MnFe2P3O12 (C2/c) by r²SCAN+U shifted to the HSE06 gap -> principal refractive index at 589 nm (axis inclined 20° to c) 1.85, refractive index along the b axis at 589 nm 2.14, RI at 589 nm (vibration direction 15° from a) 2.20
AgCaF4 (I4_1/a) by r²SCAN shifted to the HSE06 gap -> refractive index for 589 nm light polarised normal to the c axis 1.81, n (E ∥ c, λ = 589 nm) 1.57
CoAgF4 (C2/m) by r²SCAN+U shifted to the HSE06 gap -> RI at 589 nm (vibration direction 59° from a) 1.97, refractive index along the b axis at 589 nm 2.08, principal refractive index at 589 nm (axis inclined 29° to c) 2.56
LaAcFeN3 (P21/m) by r²SCAN shifted to the HSE06 gap -> principal refractive index at 589 nm (axis inclined 23° to c) 2.98, refractive index along the b axis at 589 nm 3.39, RI at 589 nm (vibration direction 32° from a) 3.56